Calculated properties

- Rh2Si (space group Pnma, #62), (102) surface, outer planes as cut: Rh/Rh/Rh/Rh at depths of 0.0/0.1/0.3/0.7 Å, axes: 5.5 × 3.9 × 7.4 Å: optB88-vdW//rev-vdW-DF2 (remark: not checked against measurements) work function φ 4.89 eV
- bare Mo(110) slab, reaction SiH3(NiPr2) → SiH2(NiPr2)* + H* (SiH3(NiPr2) = (diisopropylamino)silane) at a full inhibitor layer of (dimethylamino)trimethylsilane (bound by SiMe3(NMe2) → SiC5H14N* + ½ H2; 2.0 per nm²), less one molecule per cell,, surface cell area 1.54 nm²: optB88-vdW//r2SCAN+rVV10 (remark: not checked against measurements; other bonds change too) E(adsorbed products) − E(separated reactants) -4.00 eV
- reaction Mo(N(CH3)2)2* → Mo(N(CH3)2)* + N(CH3)2* on Si-terminated Mo3Si(110): rev-vdW-DF2 (remark: this method puts whole depositions too far uphill) ΔE of reaction with adsorbates at infinite separation 0.33 eV
- adsorbed platinum cluster of 2 atoms on clean monoclinic HfO2(-111), minimum-energy surface-parallel geometry: r2SCAN+rVV10 (remark: a lower structure may have been missed) r_min(Pt-Pt) within the cluster 2.57 Å, min. distance to a surface oxygen atom 2.22 Å, net Bader charge of the cluster -0.23 e, sum of the Hirshfeld spin moments of the cluster atoms 1.6 Bohr magnetons, binding energy of the cluster to the surface, relative to the free cluster in the same frozen geometry (positive if bound) 4.62 eV
- Cd-doped GaAs (F-43m, 6.9×10²⁰ cm⁻³, 3.12% of Ga sites substituted), without spin-orbit coupling, periodic arrangement of neutral dopant atoms, undoped bulk r2SCAN cell dimensions: TASK on r2SCAN geometries (remark: not checked against measurements) EV(doped) − EV(undoped) with the host cores aligned 0.120 eV, band-unfolding weight of the VBM state 93 %, percentage contribution of cadmium to the valence band maximum (VBM) 3.0 %, CBM shift upon doping, with host-core alignment 0.049 eV, Bloch character retained by the conduction band edge 93 %, atom-projected weight of Cd at the conduction band edge EC 0.2 %
- CuAu-I ordered In0.5Ga0.5As (space group P-4m2, #115), In vacancy, overall spin moment 1 μB when the defect charge is 0, 2 μB when it is -1: HSE06 ΔQ in the one-dimensional configuration coordinate diagram (0/-1) 7.57 amu^½ Å, ΔR_max between charge states 0 and -1 0.47 Å
- second transition state in the aqueous cleavage of the Si-O bond of SiF2-O in the ring SiF2O(SiH2O)3 (a cluster model of SiO2) by F⁻, 3 further explicit waters, etchant at 1 mol/L, associative path; at this point: Si-O forms: ωB97M-V/SMD//B3LYP-D4 Si-O WBO (bond to leaving group) 0.62, q_IAO(central Si) 1.97 e, IAO atomic charge on the departing O atom -1.00 e, Wiberg index of the developing Si···O bond 0.07
- Hf + Re system (two neutral atoms in free space), lowest state identified, negative values mean the rhenium end is negative: scalar-relativistic r2SCAN μ(R = 1.6 Å) -2.06 D, μ(R = 1.8 Å) -1.52 D, μ(R = 2 Å) -1.95 D
- bare Ru(0001) slab, reaction HfCp(NMe2)3 → C11H22HfN3* + H* (by C-H scission; HfCp(NMe2)3 = (cyclopentadienyl)tris(dimethylamido)hafnium) at a full inhibitor layer of butylamine (bound by BuNH2 → C4H10N* + ½ H2; 2.5 per nm²), less one molecule per cell,, 10 Pa gas pressure, 1.57 nm² cell: transition-state theory on r2SCAN+rVV10 (remark: not checked against measurements; an unconfirmed saddle; with estimated vibrations) Arrhenius Ea of the reaction from the adsorbed state at 250 °C 0.71 eV, log10 of the frequency factor for reaction of the adsorbed molecule in s⁻¹ at 250 °C 13.1, log10 of the forward rate constant from the adsorbed state (s⁻¹) at 250 °C 6.3, log10 of the back-reaction rate constant in s⁻¹ at 250 °C 6.1, log10 of the fraction of impinging molecules that react at 250 °C 0.0
- wz-GaN:Ca,Nb with 16.7% Ca and 8.33% Nb as percentages of all cation sites, σ = 0, single SQS configuration, Ga36Ca8Nb4N48: HSE06 (remark: not checked against measurements) unit-cell dimension a 3.309 Å, lattice parameter c 5.286 Å
- a-InGaZnO (In:Ga:Zn = 1:1:4), In atom (with a share of the trapped electrons; neighbours O at 2.14, 2.17, 2.22 and 2.24 Å; nearest metal In at 2.90 Å; 4.18 Å from the defect) at interstitial H (charge -1; as a hydroxyl; nearest metals Zn at 2.2 Å, Zn at 2.7 Å, In at 2.7 Å, Zn at 2.7 Å and Zn at 2.8 Å): r2SCAN (remark: such values missed their lab check, which had only other elements; a learned potential made the glass; it may ionize in a larger cell; metals trap two of the electrons, and in HSE06 such forms are almost never as stable as charge +1) ¹¹⁵In quadrupolar coupling constant C_Q 196 MHz, η (EFG) 0.41
- HF on an otherwise clean Ti(0001) surface, coverage 0.84 per nm², reacted: split into F (on Ti) and H (on Ti), 1 F-H bond opened: RPBE (remark: the same calculation in r2SCAN+rVV10 missed its lab check; the slab's magnetism is unchecked) reactive adsorption energy from the gas (negative if exothermic) -3.41 eV
- H12Si108 model of a-Si:H with 10% H, one H2O molecule, guest in the ring of 8 Si forming one cell's bottleneck, centered 1.77 Å from the nearest atom of the guest-free glass, with a closest O–Si contact of 1.91 Å: transition-state theory on r2SCAN+rVV10 (remark: not checked against measurements; a learned potential made the glass; bonds of the glass change; for the intact gas, which may also react with the glass; a lower path may be missing; uncertain by an order of magnitude or more; a real film may be far more permeable) log₁₀[P/(mol m⁻¹ s⁻¹ Pa⁻¹)] (that cell, dilute gas, 200 °C) -43.7, log₁₀[P/(mol m⁻¹ s⁻¹ Pa⁻¹)] (that cell, dilute gas, 400 °C) -35.4
- gas-phase ion-pair formation e⁻ + InH2(NMe2) → InH(NMe2)⁺ + H⁻ + e⁻: ωB97M-V//ωB97X-D3(BJ) (remark: not checked against measurements) reaction threshold energy from thermochemistry at 0 K 8.79 eV
- a 5-atom Co cluster on bare WC(0001), ending in W, lowest form found, unreacted with the surface: r2SCAN+rVV10 (remark: this method missed its lab check; the reference is hcp Co, though this method puts fcc lower) E/atom above the bulk metal 0.29 eV
- polar orthorhombic (Pca21) ZrO2 with Si on 3.12% of the cation sites and uncompensated vacancies on 3.12% of the O sites, stress-free, one quasi-random Zr31SiO62 cell: r2SCAN (remark: not checked against measurements) Hill-averaged bulk modulus 194 GPa, VRH shear modulus 95 GPa
- dissociation of adsorbed SiHN(CH3)2 into adsorbed SiN(CH3)2 and adsorbed H on the Si-terminated (021) surface of C49-TiSi2 (indexed with a < c < b): RPBE//rev-vdW-DF2 forward barrier Ea,fwd, referenced to the adsorbed reactant 0.23 eV
- glassy Ga2O3, O atom (bonded to 3 Ga; 3.59 Å from the defect) at an O vacancy holding one H (charge +1; as H on metal; the missing O was bonded to 3 Ga; nearest metals Ga at 1.7 Å, Ga at 1.9 Å, Ga at 2.5 Å, Ga at 3.1 Å and Ga at 3.5 Å): HSE06 on r2SCAN geometries (remark: such values missed their lab check; a learned potential made the glass) ¹⁷O quadrupolar coupling constant C_Q 6.03 MHz
- amorphous InGaZnO4 with a low mass density of 5.53 g cm⁻³, O atom (bonded to 1 In, 1 Ga and 2 Zn; 3.00 Å from the defect) at interstitial H (charge -1; as a hydroxyl; nearest metals Zn at 2.4 Å, Zn at 2.6 Å, In at 2.8 Å, Zn at 3.2 Å and In at 3.3 Å): r2SCAN (remark: not checked against measurements; a learned potential made the glass; metals trap two of the electrons, and in HSE06 such forms are almost never as stable as charge +1; without the cell's charged background, about 0.2 eV higher per unit of positive charge; with the core hole its sign may differ) initial-state O 1s core-level binding energy shift relative to the O average in the defect-free film 0.00 eV, initial-state O 1s core-level binding energy shift relative to the same atom in the defect-free structure -0.51 eV
- W (space group Im-3m), step along [1-11] on the (110) surface, unreconstructed, one layer high, from the vicinal (4 3 -1) surface with terraces 9.0 Å wide: LDA on rescaled PBEsol geometries (remark: such dipoles came out smaller than the few measured ones) step dipole moment per repeat unit (positive when it reduces the work function) 0.163 D
- the gas-phase dissociative ionization e⁻ + MeNH2 → NHMe⁺ (rearranged) + H + 2 e⁻, parent molecule: methylamine: PBE0-D3(BJ)//ωB97X-D3(BJ) reaction threshold energy from thermochemistry at 0 K 10.14 eV
- bulk ZrF4 (space group C2/c), etch reaction ZrF4(s) + 4 CF3COOH(g) → Zr(CF3COO)4(g) + 4 HF(g): ωB97M-V//r2SCAN+rVV10 (remark: only r2SCAN+rVV10 has a lab check's verdict) overall reaction energy, normalised to the number of atoms removed 3.34 eV
- wurtzite-phase Al0.75Sc0.25N in which arsenic occupies 4.17% of the anion positions, σ = 0, single SQS configuration, Al36Sc12N46As2: r2SCAN+rVV10 (remark: this method missed its lab check) electronic dielectric constant in the basal plane 5.09, electronic contribution-only relative permittivity ε∞,33, 3 ∥ c 5.35
- dimerized Si(100) (2×1) with a monolayer of Cl, one on each dimer atom, C atom (in C6H10; bonded to 2 H and 2 C; one of 2 alike) of reacted 3-hexyne (turned into C6H10Cl (with Cl from the slab, on Si)), adsorbed at an areal density of 0.85/nm²: r2SCAN on r2SCAN+rVV10 geometries (remark: other products may be lower) Bader effective charge of carbon in the ground state 0.04 e, atoms-in-molecules (AIM) charge on C with the core vacancy present and its charge counted -1.07 e, Bader electrons gained by the adsorbate upon core-hole creation (overestimates the charge transfer) 0.28, range of initial-state C 1s core-level shifts among like atoms (max − min) 0.16 eV
- Cu substituting for one Co atom in the top layer of Co/Si-terminated CoSi2(110): rev-vdW-DF2 Cu z-coordinate relative to the top atoms of the clean slab (positive towards vacuum) 0.20 Å, Cu offset from the lattice site 0.20 Å, Cu–Si NN distance 2.45 Å, q_Bader(Cu) -0.32 e, largest shift in a host atom's position 0.17 Å
- a-Si3N4 surface bearing 4.3 NH2 groups and 4.3 NH groups per nm², reaction [CH3O3S]* + MoCl5 → Cl* + [CH3O3S]MoCl4 at a full inhibitor layer of methanesulfonic acid (bound by MeSO3H + NH2* → CH3SO3* + NH3; 3.4 per nm²), 10 Pa gas pressure, 1.16 nm² cell: transition-state theory on r2SCAN+rVV10 (remark: not checked against measurements; its edge-sharing tetrahedra may be unusually reactive; one patch of a glass that a learned potential made; the slab has a lower form; with estimated vibrations) log10 of net reaction events per site per second at 250 °C, disregarding competing reactions -16.5, log10 of net reaction events per site per second at 400 °C, disregarding competing reactions -13.3, log10 of net reaction events per site per second at 550 °C, disregarding competing reactions -11.2
- SrIr2B2 (space group Fddd), r2SCAN structure, axes a < b < c: HSE06 + Boltzmann transport with a constant relaxation time (remark: the same calculation in r2SCAN missed its lab check on Hall coefficients for a constant mean free path; the mean Hall coefficient's sign depends on the scattering that is assumed; so anisotropic that a polycrystal's value can lie far from the mean) ordinary RH (B ∥ a, B → 0, 295 K) 16.5 ×10⁻¹⁰ m³/C, ordinary Hall effect (OHE) coefficient in a weak b-axis magnetic field at 295 K (negative for electrons) 1.89 ×10⁻¹⁰ m³/C, low-field ordinary Hall coefficient RH at 295 K for B ∥ c -19.6 ×10⁻¹⁰ m³/C, direction-averaged ordinary low-field Hall coefficient RH at 295 K (negative for electrons) -0.417 ×10⁻¹⁰ m³/C
- Bi adsorbed on free-standing monolayer 1T-PtSe2: HSE06 (remark: such values missed their lab check) ε(+1/0) − Ev 0.51 eV, Ec − ε(+1/0) 1.47 eV, defect level ε(+1/0) with respect to the vacuum level -5.62 eV, ε(0/-1) − Ev 1.20 eV, Ec − ε(0/-1) 0.78 eV, defect level ε(0/-1) with respect to the vacuum level -4.94 eV
- outward diffusion of C at the Rh(100) surface, 1.7 C atoms/nm², from its most stable site 2.15 to 4.3 Å deep to that up to 2.15 Å deep: RPBE on rescaled rev-vdW-DF2 geometries overall ΔE‡ (no ZPE correction) 1.62 eV
- amorphous SiO2 after drying, with 1.4 free OH/nm² and exposed, strained Si centers, C atom (bonded to 3 H and C; one of 4 alike) of intact adsorbed Hf(NEtMe)4, adsorbed at an areal density of 0.69/nm²: PBEsol ΔSCF on r2SCAN+rVV10 geometries (remark: not checked against measurements; one small patch, and a learned potential made the glass; the surface is metastable, as it has a lower form; at best metastable, as a reacted form is lower) C 1s photoelectron peak shift on the binding-energy scale, taking C bonded to 3 H and one C in vapor-phase TEMAH as zero 0.09 eV
- O vacancy with added NH near the interface of amorphous HfO2 on amorphous In2O3, 0.6 Å from interface 1 on the amorphous In2O3 side: HSE06 (remark: one site in one model; one charge is only metastable; the glass itself may hold the carrier; includes a wider rearrangement of the stack; this method missed its lab check) defect level (+2/+1) above EV of a-In2O3 2.58 eV
- gas-phase reaction NbF5 + H2O → NbF4(OH) + HF: transition-state theory on ωB97M(2)//PBE0-D3(BJ) (remark: not checked against measurements; the saddle lies below the separated products; the barrier from the reactants' complex may be much higher) log10(k′/s⁻¹), with k′ the pseudo-first-order rate constant at 100 Pa co-reactant and 200 °C 1.4, log10(k′/s⁻¹), with k′ the pseudo-first-order rate constant at 100 Pa co-reactant and 300 °C 1.7, log10(k′/s⁻¹), with k′ the pseudo-first-order rate constant at 100 Pa co-reactant and 400 °C 1.9